Compound, Space group, System, Theory, Remark, Result, lab value
ordered Hf0.5Zr0.5S1.5Te0.5, "P3m1, No. 156", +1.5% isotropic strain within the (0001) plane, rVV10, -, atomic volume 25.4 Å³/atom, -
cadmium mercury zinc sulfide (Cd2HgZn3S6), "P3m1, No. 156", -, OFR2, -, hole effective mass (harmonic mean over directions) 0.426 m_0, -
hafnium ruthenium titanium silicide (HfRuTiSi2), "I-4m2, No. 119", -, HSE06, -, "near-Fermi-level density of states (DOS, window half-width ≈ 0.2 eV) 0.410 states/eV per atom; isotropic shear modulus μ (Hill approximation) 64.89 GPa; E_VRH 174.3 GPa; C11 249.6 GPa; C12 145.1 GPa; C13 140.1 GPa", -
copper silicide (Cu7Si), "Fm-3m, No. 225", -, rSCAN, -, atomic volume 11.6 Å³/atom, -
ordered AlP0.2Sb0.8, "R3m, No. 160", P = 1.5 GPa, HSE03, -, "calculated direct gap E_g,dir 0.807 eV", -
Sr2MnSeO6, "I4/m, No. 87", -, PBEsol, not the ground state, formation enthalpy -2.00 eV atom⁻¹, -
Mg3SeS2, "Cmcm, No. 63", -, r2SCAN, -, atomic volume 18.6 Å³/atom, -
BaEuRu2Ir2Ge4, "C222, No. 21", -, r2SCAN, -, "near-Fermi-level density of states (DOS, window half-width ≈ 0.4 eV) 0.812 states/eV per atom; spin polarisation of the electronic states near the Fermi level 55.22 %; isotropic shear modulus μ (Hill approximation) 62.95 GPa; E_VRH 153.2 GPa; highest zone-center phonon frequency of the computed cell 270.1 cm-1; largest local magnetic moment (spin contribution) 6.832 μB", -
potassium bismuth titanium oxide (KBiTi2O6), "Pmm2, No. 25", -, PBEsol, -, calculated E_g 2.65 eV, "K0.5Bi0.5TiO3 (alloy, P4mm): optical gap 3.01 eV (ceramic, direct, (αhν)^2 plot, UV-visible Tauc plot)"
In-Hf-Zn compound InHfZn, "I4mm, No. 107", -, PET-OMat-S (machine-learned potential), -, atomic volume 19.9 Å³/atom, -
Mg-Hf-Zr-Ag compound MgHfZrAg, "P4mm, No. 99", -, LDA, -, "near-Fermi-level density of states (DOS, window half-width ≈ 0.2 eV) 0.580 states/eV per atom; avg. Fermi velocity v_F 3.904 10⁵ m/s", -
Au2AgSn, P4/mmm, -, PBEsol, -, direction-averaged resistivity scaling figure of merit (ρ_0λ) 11.73 10⁻¹⁶ Ω m²; product of resistivity and electron mean free path in the ab plane 11.96 10⁻¹⁶ Ω m²; ρλ figure of merit for c-axis transport 11.30 10⁻¹⁶ Ω m²; Hill-averaged Poisson ratio 0.404, -
YSc5AlN7, R3m, -, HSE06, -, atomic volume 11.3 Å³/atom, -
Ge3Pb3C2, "Pmm2, No. 25", -, HISS, -, "near-Fermi-level density of states (DOS, window half-width ≈ 0.2 eV) 0.184 states/eV per atom", -
Hg2GeSiAs4, I-42m, -, r2SCAN, -, ρ 6.677 g cm⁻³; mean NN distance 2.469 angstrom; a-axis length 5.700 angstrom; c-axis lattice parameter 12.27 angstrom; average of the 4 shortest interatomic distances from the Hg site 2.617 angstrom, -
CsZnP, P63/mmc, -, TM, -, "calculated direct gap E_g,dir 0.816 eV", -